Simulation summary

Formula; Space group; System; Functional; Remark; Magnetic moment per atom [μB/atom]; experimental value
PtNi3; I4/mmm; -; hybrid DFT (HSE06); -; 0.76; Ni0.75Pt0.25 (alloy): saturation moment per atom 0.44 μB
(001) Br4 Cl2 Re1 Tl2 surface; C2/m; film thickness 5.9 Å; hybrid DFT (HSE06); not the ground state; 0.33; -
calcium iridate (CaIrO₃); R-3; (0001) facet, film thickness 14.5 Å; optB88-vdW; -; 0.20; -
(110) Co1 Pt4 Zn1 surface; P4/mmm; film thickness 7.7 Å; TASK; -; 0.52; -
(001) Ga1 Ge1 Mn1 surface; I4/mmm; film thickness 17.2 Å; DFT-PBEsol; -; 0.63; -
LaMn2SiN; Cmcm; -; r²SCAN+SOC; not the ground state; 0.87; -
Co2 Fe6 N1; -; (101) slab, slab thickness of about 8 Å, surface indexed in the ordered cell; DFT (r2SCAN); -; 2.32; -
RuI3; P-31m; sheet, 1 layer; rVV10; -; 0.25; -
Fe2 Ge2 Yb1; I4/mmm; -; DFT (r2SCAN); 4f moments left out; 0.80; -
Nb1 O6 Ta1 V1; Cm; -; AK13; -; 0.33; -
Fe6 V7; R-3m; -; DFT (r2SCAN); doubtful; 0.68; -
(11-20) Co1 Fe1 Mn1 Ni1 surface; P3m1; film thickness 3.7 Å; hybrid DFT (HSE06); -; 2.51; -
(10-10) Br6 Cr1 Cs2 Li1 surface; P-3m1; film thickness 6.4 Å; DFT-PBEsol; -; 0.30; -
SrMnTeO6; P312; (11-20) surface, 7.6 Å film; BEEF-vdW; -; 0.33; -
copper molybdate (CuMoO₄); Cmcm; (110) facet, film thickness 9.6 Å; r²SCAN+rVV10; -; 0.17; -
Co1 Fe1 Si1; Pnma; -; DFT (r2SCAN); -; 1.14; -
(100) Cu1 F6 Ni1 Sr1 surface; C2; film thickness 10.8 Å; hybrid DFT (HSE06); -; 0.33; -
L12 Fe3Ni; Pm-3m; (111) surface, 8.0 Å film; WC; -; 1.89; -
(111) AuCu3-type USn₃ surface; -; film thickness 10.5 Å; DFT-PBEsol; "not the ground state; doubtful"; 0.03; -
(100) Co1 Rh2 Sn1 surface; I4/mmm; film thickness 8.0 Å; WC; -; 0.57; -
thallium manganese chloride (TlMnCl₃); Pnma; -; hybrid DFT (HSE06); -; 1.00; -
(11-20) C1 N3 Nb2 V2 surface; P3m1; film thickness 5.8 Å; r²SCAN+D3(BJ); -; 0.38; -
Ge1 Mn1 S4; C2/m; nanosheet, 2-layer-thick film; DFT (LDA); -; 0.47; -
Ni1 Ti1; P31m; -; WC; -; 0.14; -
Mo1 S2 Se1 Te1 V1; Pm; -; r²SCAN+D3(BJ); -; 0.15; -
(110) Fe1 Mn4 Ta5 surface; P4/mmm; film thickness 8.6 Å; HISS; -; 0.52; -
TiCoRhAl; I-4m2; -; optB88-vdW; -; 0.22; -
(010) Co1 Pt5 surface; Cmmm; film thickness 17.4 Å; r²SCAN+rVV10; -; 0.57; -
(100) Cl5 Cs2 Ni1 surface; I4mm; film thickness 14.4 Å; r²SCAN+rVV10; -; 0.12; -
(0001) Mn1 N3 Sr3 surface; P6₃/m; film thickness 5.2 Å; DFT-PBEsol; -; 0.14; -
(110) Co1 Fe2 Ni1 surface; Pmmm; film thickness 8.1 Å; DFT-PBEsol; -; 1.87; -
Hf2 S8 Sn1 V1; P2/m; -; HISS; -; 0.08; -